chalcopyrite CuInTe₂, (110)-oriented surface, 8.7 Å thick film by HSE06 => electron affinity 3.6 eV
dhcp Co [P63/mmc] by PBE => net moment 1.6 μB/atom; vs measured: Co (phase not stated): saturation moment per atom 1.71 μB (bulk crystalline)
CsZr₂As₂ [I4/mmm, no. 139], (100)-oriented surface, 6.8 Å thick film by PBEsol => work function 3.4 eV
Al₂Pd₃ [I4/mmm, no. 139], (110)-oriented surface, 4.4 Å thick film by PBE => surface energy 1.3 J/m2
Mg2SSe [R-3m], N substituting for S, 1 in 8 by PBE+D3 (remark: doubtful: the moment doesn't fit the electron count, so bands are partly filled on this k-mesh) => net spin moment of the cell 0.554 μB, largest spin moment on one atom 0.183 μB
Hf₂GeSiO₈ [I4̄, no. 82] by PBEsol => density 8.184 g/cm³, mean distance to the nearest neighbour 1.786 Å, lattice constant a 4.779 Å, mean distance from Hf to its 8 nearest neighbours 2.178 Å
ZnCd₃TeSe₃ [R3m, no. 160] by PBEsol => volume 28 Å³/atom
GeHfSn2Si2N8 [Pm] by PBE => volume 14 Å³/atom